Calculated properties

When the gas-phase oxidative insertion of Rh(Me-amd)(CO) into H$_{2}$O to form RhH(Me-amd)(OH)(CO) (Me-amd: N,N'-dimethylacetamidinate) is calculated with ωB97M-V//ωB97X-D3(BJ) (remark: this method missed its lab check on activation energies), the activation enthalpy at 298 K (from separated reactants, singlet path) is 21.7 kJ/mol.
When bis(ethylcyclopentadienyl)ruthenium adsorbed on a full inhibitor layer of hexafluoroacetylacetone (enol) (bound by Hhfac → C5HO2F6* + ½ H2; 2.8 per nm²) on clean TiN(100) (1.78 nm² cell) is calculated with r2SCAN+rVV10 (remark: its electronic state is in doubt), the shortest distance from the molecule's H to an inhibitor's F is 2.47 Å, the height of the precursor's Ru above the undisturbed layer's top heavy atom is 2.6 Å and the net Bader charge of the adsorbed molecule is 0.10 e.
When a free-standing (100) film of 6 cation layers cut from polar orthorhombic (Pca21) Hf0.5Zr0.5O2 (polar axis c, Hf and Zr in alternate planes, with 1 H2O taken up on each face per 26 Å² cell) is calculated with r2SCAN+rVV10 (remark: not checked against measurements), the change from the bulk in the spacing between cation layers 1 and 2 (counted from the polarization's positive face) is 0.1 %, the change from the bulk in the spacing between cation layers 2 and 3 (counted from the polarization's positive face) is 0.3 %, the change from the bulk in the spacing between cation layers 3 and 4 (counted from the polarization's positive face) is 0.3 %, the change from the bulk in the spacing between cation layers 4 and 5 (counted from the polarization's positive face) is 0.4 % and the change from the bulk in the spacing between cation layers 5 and 6 (counted from the polarization's positive face) is 0.0 %.
We ran B3LYP-D4/C-PCM with no outer waters on aqueous [Cu(CH3S)(H2O)4]⁺ (square pyramidal, doublet, ligand bound by 1 thiol S; ligand, in any protonation state: methanethiolate) and found that its bond length from Cu to the ligand's thiol S is 2.282 Å, its shortest bond length from Cu to water is 2.069 Å and its longest bond length from Cu to water is 2.280 Å.
When the •Si≡O3 defect near the interface of SiO$_{2}$ on Si-strained Si$_{0.75}$Ge$_{0.25}$(001) (3.6 Å into the amorphous SiO2 from interface 2, total charge 0, reaction: Si-F + H2O → Si-OH + HF) is calculated with r2SCAN+rVV10 (remark: one path at one site in one model; the products have a lower arrangement; not checked against measurements), the energy of the final state relative to the neutral passivated site alone and H2O in the gas is 0.16 eV.
When Mo(CO)6 adsorbed on F-terminated amorphous SiO$_{2}$ (4.1 F nm⁻²) (1.45 nm² cell) is calculated with r2SCAN+rVV10 (remark: one patch of a glass that a learned potential made; the slab has a lower form), the change in the cell's dipole moment on adsorption (positive if its positive end points outward) is 0.04 e Å, the zero-point correction to the adsorption energy is 0.02 eV and the harmonic entropy of adsorption (250 °C, 1 bar) is -177 J/(mol K).
We ran rev-vdW-DF2 on Mo_2 cluster on hydroxylated α-Al$_{2}$O$_{3}$(0001) with 15.3 bridging OH groups per nm² (lowest form found, unreacted with the surface) (remark: the same calculation in r2SCAN+rVV10 missed its lab check; rests on an intact structure that is metastable against reacting with the surface) and found that its binding energy per atom against isolated adatoms (positive if bound) is 2.33 eV and its energy to detach one atom as an isolated adatom is 4.66 eV.
We ran r²SCAN on Pca2₁ Hf$_{0.5}$Zr$_{0.5}$O$_{2}$ with 3.12% Mg on cation sites, compensated by vacancies on 1.56% of O sites ((111) film at +2% biaxial strain, one quasi-random Zr16Hf15MgO63 cell, uniform polarization reversal through the tetragonal structure) (remark: the same calculation in r2SCAN+rVV10 missed its lab check; real films switch at far lower fields) and found that its intrinsic coercive field from the path's steepest slope (forward) is 9.1 MV/cm and its intrinsic coercive field from the path's steepest slope (backward) is 4.8 MV/cm.
We ran rev-vdW-DF2//r2SCAN+rVV10 on the etch step HF(g) → F (on 3 Nb) + H (on 3 Nb) (HF breaking its H-F bond) on adsorbate-free Nb(110) (1.23 nm² cell) (remark: not checked against measurements) and found that its adsorption energy before reaction (negative if bound) is -0.32 eV and its reaction energy (from the separated reactants to the product) is -2.39 eV.
We ran r2SCAN+rVV10 on gallium-doped zinc blende AlN, 33.3 at.% on the cation sublattice (stress-free, one quasi-random Al32Ga16N48 cell) and found that its volume per cation site is 21.39 Å³.
We ran DD-r2SCAN + one-dimensional multiphonon theory with HSE06 coupling on an O vacancy in monoclinic InGaZnO$_{4}$ [P2/m] (with its cations ordered, on the O site with 3 In + 1 Zn neighbours at a mean 2.12 Å, net spin 1 μB at charge +1 and 0 μB at charge 0, in a metastable form at charge 0) (remark: one charge is never the lowest (negative U); one vibration describes it poorly; from an extrapolated curve; near or past the s-wave limit, so it only shows fast capture; such values missed their lab check badly, and real capture can be far faster) and found that its direct multiphonon capture cross-section at 300 K (electron capture at charge +1) is 5.9e-12 cm².
When gaseous AlClI (name: chloroiodoaluminium) is calculated with ωB97X-D3(BJ), the Hirshfeld charge on the Al atom is 0.35 e, the Hirshfeld charge on the Cl atom is -0.21 e, the Hirshfeld charge on the I atom is -0.14 e, the Hirshfeld spin population on the Al atom is 0.74, the Hirshfeld spin population on the Cl atom is 0.10 and the Hirshfeld spin population on the I atom is 0.17.
When gaseous MoCl2(NMe2)⁺ (triplet, cation of: dichloro(dimethylamido)molybdenum) is calculated with ωB97X-D3(BJ), the zero-point energy is 2.320 eV.
When gaseous Zn(OH)(hfac)⁺ (doublet, cation of: (hexafluoroacetylacetonato)(hydroxo)zinc) is calculated with ωB97X-D3(BJ), the Hirshfeld charge on the Zn atom is 0.70 e, the Hirshfeld charge on the hydroxo ligand is -0.24 e, the Hirshfeld charge on the hexafluoroacetylacetonato ligand is 0.54 e, the Hirshfeld spin population on the Zn atom is 0.01, the Hirshfeld spin population on the hydroxo ligand is 0.01 and the Hirshfeld spin population on the hexafluoroacetylacetonato ligand is 0.99.
When a substrate-free HfO$_{2}$ film 6 cation layers thick, cut parallel to the (-111) plane of the monoclinic P21/c crystal (bare, doped with 2 Dy for Hf and 1 O vacancy per 44 Å² cell, dopants in the outermost cation layer) is calculated with PBEsol on r2SCAN+rVV10 geometries (remark: not checked against measurements), the solution energy (taking up bixbyite Dy2O3 and giving off monoclinic HfO2) is -0.352 eV per Dy and the change on doping in the vacuum-level step (face near the dopants minus far face) is -1.05 eV.
We ran harmonic transition-state theory on r2SCAN+rVV10//rev-vdW-DF2 on loss of a C atom from CNH$_{2}$* to the Al-terminated Al$_{3}$Ta(110) surface, leaving NH$_{2}$* + C* (remark: the same calculation in rev-vdW-DF2 missed its lab check on barriers) and found that its log10 of the forward rate constant in s⁻¹ (200 °C) is 4.8, its log10 of the forward rate constant in s⁻¹ (300 °C) is 6.3 and its log10 of the forward rate constant in s⁻¹ (400 °C) is 7.3.
When the reaction Si-H* + SiMe3(NMe2) → Si-SiMe3* + HNMe2 (SiMe3(NMe2) = (dimethylamino)trimethylsilane) on 4H-SiC(0001) surface with each outermost Si atom capped by a single H (0.98 nm² cell) is calculated with r2SCAN+rVV10 (remark: on the hexagonally stacked one of this polytype's two terraces), the H-N distance at the transition state (a bond that the reaction forms) is 1.02 Å, the Si-Si distance at the transition state (a bond that the reaction forms) is 3.15 Å, the Si-H distance at the transition state (a bond that the reaction breaks) is 3.04 Å, the Si-N distance at the transition state (a bond that the reaction breaks) is 2.27 Å, the lower bound on the transition state's imaginary frequency is 108 cm-1 and the zero-point correction to the transition-state energy (relative to the separated reactants) is 0.20 eV.
When IrF(ad) + H(ad) → Ir(ad) + HF(ad) on Ir(211) is calculated with harmonic transition-state theory on r2SCAN+rVV10//rev-vdW-DF2 (remark: the same calculation in rev-vdW-DF2 missed its lab check on barriers; the saddle is only one stage's, and another may be higher; DFT didn't follow the whole path), the log10 of the forward rate constant in s⁻¹ (200 °C, per site at unit coverages) is -2.0, the log10 of the forward rate constant in s⁻¹ (300 °C, per site at unit coverages) is 0.6, the log10 of the forward rate constant in s⁻¹ (400 °C, per site at unit coverages) is 2.4 and the log10 of the backward rate constant in s⁻¹ (300 °C, per site at unit coverages) is 12.3.
We ran r2SCAN-D4//ωB97X-D3(BJ) on cleavage of the SiH$_{2}$–vinyl bond upon electron attachment to the isolated molecule to give the SiH$_{2}$⁻ anion and C$_{2}$H$_{3}$ (remark: not checked against measurements) and found that its thermochemical threshold energy at 0 K is 1.99 eV.
When one Ne atom in AlN glass (at one cell's lowest site, centred 1.57 Å from the nearest atom of the undisturbed glass, closest contact Ne to Al 2.26 Å) is calculated with r2SCAN on r2SCAN+rVV10 geometries (remark: not checked against measurements; a learned potential made the glass; bonds of the glass change; counted from a lower form of the glass), the solution energy (from the free gas, negative if bound) is 1.37 eV.
When an O atom (bonded to 2 Ga and 1 Zn; 3.15 Å from the defect) at interstitial H (charge -1; as a hydroxyl; nearest metals In at 2.5 Å, Zn at 2.5 Å, In at 2.9 Å, Zn at 3.0 Å and In at 3.2 Å) in non-crystalline In–Ga–Zn oxide with [In]:[Ga]:[Zn] = 2:2:1 is calculated with LAK on r2SCAN geometries (remark: such values missed their lab check; a learned potential made the glass; metals trap two of the electrons, and in HSE06 such forms are almost never as stable as charge +1; includes a lasting rearrangement of the glass), the quadrupole coupling C_Q of ¹⁷O is 4.68 MHz.
We ran r2SCAN-D4//ωB97X-D3(BJ) on the gas-phase dissociation MoO2Cl(OEt) → MoOCl(OEt) + O (remark: not checked against measurements) and found that its bond dissociation energy at 0 K is 6.64 eV.
When Mg/Ti co-doped rocksalt AlN with 8.33% Mg and 8.33% Ti on the cation sites (stress-free, one quasi-random Al40Mg4Ti4N48 cell) is calculated with r2SCAN+rVV10 (remark: this method missed its lab check), the energy relative to the wurtzite phase is 187.9 meV per formula unit.
When a single S-for-Al substitution 2.2 Å under the mixed Al–Ir termination of IrAl(110) is calculated with rev-vdW-DF2, the height of S above the clean surface's top atoms is -1.86 Å, the displacement of S from the lattice site is 0.45 Å, the distance from S to the nearest Ir is 2.28 Å, the Bader charge of S is -0.22 e and the largest displacement of a host atom is 0.19 Å.